Computed values

SevenNet-0 (machine-learned potential) gives Al2Ga3InN6 in Cm, #8 ((001)-plane biaxial strain: +0.75%) a V/N of 12 Å³ per atom.
DFT (r2SCAN) predicts that Mo3Sb2 in R-3m, #166 has a ρ_calc of 9.000 g/cc, a mean nearest-neighbour distance of 2.758 Å, a cell parameter a of 5.794 Å and an average distance from the Mo site to its 11 nearest neighbors of 2.849 Å.
DFT-PBEsol gives Ga2TeSe in P4/mmm, #123 a ΔEf of 0.0 eV atom⁻¹.
r2SCAN+rVV10 predicts that Fe5Si3 in P63/mcm has a computed Eg of 0.0 eV. When Fe5Si3 (P63/mcm) is measured, the band gap is 0 eV (metallic, no gap).